Computed values

HISS run on model 2 of the a-SiO2/a-InGaZnO4 interface with a nearby O vacancy and added N, 0.5 Å into the amorphous InGaZnO4 from interface 1 (remark: one site in one model; shallow levels aren't counted; the passivant doesn't stay bonded at the defect; includes a wider rearrangement of the stack; a more oxidized form may be more stable; a charge that is stable in HSE06 wasn't tried in r2SCAN) finished: equilibrium trap charge state with EF at Ev of a-InGaZnO4 = 5 e
TASK run on interstitial-type O defect near the boundary of non-crystalline HfO2 on non-crystalline InGaZnO4, 1.1 Å into the amorphous InGaZnO4 from interface 1, bonded to 1 Hf + 1 O + 1 Zn at charge +2, bonded to 2 In + 1 Zn at charge -2 (remark: one site in one model; shallow levels aren't counted; includes a wider rearrangement of the stack; the defect moves or rebonds away from this site) finished: equilibrium trap charge state with EF at Ev of a-InGaZnO4 = 2 e, defect charge state with the Fermi level at the conduction band edge of amorphous InGaZnO4 = -2 e
HSE run on interstitial O near the interface of amorphous Al2O3 on amorphous InGaZnO4, 0.5 Å into the amorphous InGaZnO4 from interface 2, bonded to 1 O + 1 Zn at charge +2, bonded to 1 Al + 2 In + 1 Zn at charge -2 (remark: one site in one model; shallow levels aren't counted; includes a wider rearrangement of the stack; its depth differs with its charge) finished: equilibrium trap charge state with EF at Ev of a-InGaZnO4 = 2 e, defect charge state with the Fermi level at the conduction band edge of amorphous InGaZnO4 = -2 e